{"formula": "PbTe3", "sg": "P4/nmm", "case": "Cl substituting for Te (next to 6 Te), 1 in 24", "xc": "mBEEF", "remark": "doubtful: it includes the strain energy of another functional's geometry", "substitutional energy [eV]": -0.69}